When the gas-phase reaction NbF4(NH2) → NbF4 + NH2 is calculated with ωB97M(2)//PBE0-D3(BJ) (remark: not checked against measurements), the bond dissociation enthalpy at 298 K is 350.3 kJ/mol. We ran PBE0-D3(BJ) on the gas-phase reaction MoOBr3 → MoOBr2 + Br and found that its bond dissociation enthalpy at 298 K is 268.6 kJ/mol and its reaction entropy at 298 K and 1 bar is 129 J/(mol K). We ran ωB97M(2)//PBE0-D3(BJ) on the gas-phase reaction Ir(MeCp)(C2H4)2 → Ir(MeCp)(C2H4) + C2H4 (remark: not checked against measurements) and found that its bond dissociation enthalpy at 298 K is 211.3 kJ/mol. We ran ωB97M-V//PBE0-D3(BJ) on the gas-phase reaction BeMe2 → BeMe + Me (remark: not checked against measurements) and found that its bond dissociation enthalpy at 298 K is 406.0 kJ/mol, its Gibbs energy of reaction at 298 K and 1 bar is 364 kJ/mol, its Gibbs energy of reaction at 500 K and 1 bar is 334 kJ/mol and its Gibbs energy of reaction at 700 K and 1 bar is 304 kJ/mol. We ran ωB97M-V//PBE0-D3(BJ) on the gas-phase reaction MgCp2(PMe3) → MgCp2 + PMe3 (remark: not checked against measurements) and found that its bond dissociation enthalpy at 298 K is 29.2 kJ/mol, its Gibbs energy of reaction at 298 K and 1 bar is -14 kJ/mol, its Gibbs energy of reaction at 500 K and 1 bar is -46 kJ/mol and its Gibbs energy of reaction at 700 K and 1 bar is -77 kJ/mol. When the gas-phase reaction AlCl(OH)2 → Al(OH)2 + Cl is calculated with PBE0-D3(BJ) (remark: not checked against measurements), the bond dissociation enthalpy at 298 K is 483.2 kJ/mol and the reaction entropy at 298 K and 1 bar is 127 J/(mol K). We ran ωB97M-V//PBE0-D3(BJ) on the gas-phase reaction SnH3 → SnH2 + H and found that its bond dissociation enthalpy at 298 K is 205.0 kJ/mol, its Gibbs energy of reaction at 298 K and 1 bar is 174 kJ/mol, its Gibbs energy of reaction at 500 K and 1 bar is 152 kJ/mol and its Gibbs energy of reaction at 700 K and 1 bar is 130 kJ/mol. When the gas-phase reaction GaMe2(CH2SiMe3) → GaMe2 + CH2SiMe3 is calculated with r²SCAN-D4//PBE0-D3(BJ) (remark: not checked against measurements), the bond dissociation enthalpy at 298 K is 298.9 kJ/mol. When the gas-phase reaction BCl2(OH) → BCl2 + OH is calculated with CCSD(T)//PBE0-D3(BJ) (remark: not checked against measurements), the bond dissociation enthalpy at 298 K is 612.1 kJ/mol. When the gas-phase reaction IrBr3 → IrBr2 + Br is calculated with PBE0-D3(BJ) (remark: not checked against measurements; a ground state's spin is unsure; spin-orbit coupling is treated only roughly), the bond dissociation enthalpy at 298 K is 208.5 kJ/mol and the reaction entropy at 298 K and 1 bar is 104 J/(mol K). We ran ωB97M-V//PBE0-D3(BJ) on the gas-phase reaction BMe(OH)2 → BMe(OH) + OH (remark: not checked against measurements) and found that its bond dissociation enthalpy at 298 K is 619.6 kJ/mol, its Gibbs energy of reaction at 298 K and 1 bar is 571 kJ/mol, its Gibbs energy of reaction at 500 K and 1 bar is 538 kJ/mol and its Gibbs energy of reaction at 700 K and 1 bar is 505 kJ/mol. When the gas-phase reaction GaMe2(dmae) → GaMe2 + dmae (dmae: 2-dimethylaminoethoxo) is calculated with ωB97M-V//PBE0-D3(BJ) (remark: not checked against measurements), the bond dissociation enthalpy at 298 K is 459.8 kJ/mol, the Gibbs energy of reaction at 298 K and 1 bar is 397 kJ/mol, the Gibbs energy of reaction at 500 K and 1 bar is 354 kJ/mol and the Gibbs energy of reaction at 700 K and 1 bar is 313 kJ/mol. We ran r²SCAN-D4//PBE0-D3(BJ) on the gas-phase reaction BH2(OMe) → BH2 + OMe (remark: not checked against measurements) and found that its bond dissociation enthalpy at 298 K is 554.1 kJ/mol. When the gas-phase reaction Zr(MeCp)(OEt)3 → Zr(MeCp)(OEt)2 + OEt is calculated with ωB97M(2)//PBE0-D3(BJ) (remark: not checked against measurements), the bond dissociation enthalpy at 298 K is 448.2 kJ/mol. We ran PBE0-D3(BJ) on the gas-phase reaction ZnMe2(PH3) → ZnMe2 + PH3 (remark: not checked against measurements; a ligand is only loosely held) and found that its bond dissociation enthalpy at 298 K is 8.9 kJ/mol and its reaction entropy at 298 K and 1 bar is 93 J/(mol K). When the gas-phase reaction TeMe(SiH3) → TeMe + SiH3 is calculated with ωB97M-V//PBE0-D3(BJ) (remark: spin-orbit coupling is treated only roughly), the bond dissociation enthalpy at 298 K is 252.8 kJ/mol, the Gibbs energy of reaction at 298 K and 1 bar is 211 kJ/mol, the Gibbs energy of reaction at 500 K and 1 bar is 181 kJ/mol and the Gibbs energy of reaction at 700 K and 1 bar is 151 kJ/mol. We ran ωB97M-V//PBE0-D3(BJ) on the gas-phase reaction Ba(OAc)2 → Ba(OAc) + OAc (remark: not checked against measurements) and found that its bond dissociation enthalpy at 298 K is 534.8 kJ/mol, its Gibbs energy of reaction at 298 K and 1 bar is 488 kJ/mol, its Gibbs energy of reaction at 500 K and 1 bar is 452 kJ/mol and its Gibbs energy of reaction at 700 K and 1 bar is 417 kJ/mol. We ran ωB97M(2)//PBE0-D3(BJ) on the gas-phase reaction MgBr2 → MgBr + Br (remark: not checked against measurements) and found that its bond dissociation enthalpy at 298 K is 388.9 kJ/mol. When the gas-phase reaction AlH → Al + H is calculated with PBE0-D3(BJ) (remark: not checked against measurements), the bond dissociation enthalpy at 298 K is 283.7 kJ/mol and the reaction entropy at 298 K and 1 bar is 91 J/(mol K). We ran ωB97M-V//PBE0-D3(BJ) on the gas-phase reaction Ga(NMe2)(OiPr)2 → Ga(OiPr)2 + NMe2 (remark: not checked against measurements) and found that its bond dissociation enthalpy at 298 K is 304.2 kJ/mol, its Gibbs energy of reaction at 298 K and 1 bar is 249 kJ/mol, its Gibbs energy of reaction at 500 K and 1 bar is 211 kJ/mol and its Gibbs energy of reaction at 700 K and 1 bar is 173 kJ/mol. When the gas-phase reaction CF2Cl2 → CFCl2 + F is calculated with CCSD(T)//PBE0-D3(BJ), the bond dissociation enthalpy at 298 K is 475.2 kJ/mol. When the gas-phase reaction Ge(iBu)4 → Ge(iBu)3 + iBu is calculated with r²SCAN-D4//PBE0-D3(BJ), the bond dissociation enthalpy at 298 K is 293.5 kJ/mol. When the gas-phase reaction RhBr3 → RhBr2 + Br is calculated with PBE0-D3(BJ) (remark: not checked against measurements; a ground state's spin is unsure), the bond dissociation enthalpy at 298 K is 172.5 kJ/mol and the reaction entropy at 298 K and 1 bar is 125 J/(mol K). We ran ωB97M(2)//PBE0-D3(BJ) on the gas-phase reaction ZrMe(NMe2)3 → ZrMe(NMe2)2 + NMe2 (remark: not checked against measurements) and found that its bond dissociation enthalpy at 298 K is 384.5 kJ/mol. We ran PBE0-D3(BJ) on the gas-phase reaction Ta(tBu)F4 → TaF4 + tBu and found that its bond dissociation enthalpy at 298 K is 235.4 kJ/mol and its reaction entropy at 298 K and 1 bar is 191 J/(mol K). When the gas-phase reaction Sc(acac)3 → Sc(acac)2 + acac (acac: acetylacetonato) is calculated with ωB97M-V//PBE0-D3(BJ) (remark: not checked against measurements; the functionals disagree widely), the bond dissociation enthalpy at 298 K is 492.8 kJ/mol, the Gibbs energy of reaction at 298 K and 1 bar is 433 kJ/mol, the Gibbs energy of reaction at 500 K and 1 bar is 390 kJ/mol and the Gibbs energy of reaction at 700 K and 1 bar is 346 kJ/mol. When the gas-phase reaction ReBr6 → ReBr5 + Br is calculated with ωB97M(2)//PBE0-D3(BJ) (remark: spin-orbit coupling is treated only roughly), the bond dissociation enthalpy at 298 K is 61.5 kJ/mol. We ran PBE0-D3(BJ) on the gas-phase reaction Hf(NH2)3(NMe2) → Hf(NH2)3 + NMe2 (remark: not checked against measurements; a structure keeps a stray imaginary mode) and found that its bond dissociation enthalpy at 298 K is 368.1 kJ/mol and its reaction entropy at 298 K and 1 bar is 178 J/(mol K). When the gas-phase reaction TiF4(NHMe2) → TiF4 + HNMe2 is calculated with ωB97M-V//PBE0-D3(BJ) (remark: not checked against measurements), the bond dissociation enthalpy at 298 K is 91.6 kJ/mol, the Gibbs energy of reaction at 298 K and 1 bar is 45 kJ/mol, the Gibbs energy of reaction at 500 K and 1 bar is 12 kJ/mol and the Gibbs energy of reaction at 700 K and 1 bar is -20 kJ/mol. We ran PBE0-D3(BJ) on the gas-phase reaction TiPh(OMe)3 → Ti(OMe)3 + Ph (remark: not checked against measurements) and found that its bond dissociation enthalpy at 298 K is 271.2 kJ/mol and its reaction entropy at 298 K and 1 bar is 202 J/(mol K). We ran ωB97M(2)//PBE0-D3(BJ) on the gas-phase reaction SiF3(OSiH3) → SiF3 + OSiH3 (remark: not checked against measurements) and found that its bond dissociation enthalpy at 298 K is 599.4 kJ/mol. We ran PBE0-D3(BJ) on the gas-phase reaction SiH3(hfac) → SiH3 + hfac (hfac: hexafluoroacetylacetonato) (remark: not checked against measurements) and found that its bond dissociation enthalpy at 298 K is 386.6 kJ/mol and its reaction entropy at 298 K and 1 bar is 180 J/(mol K).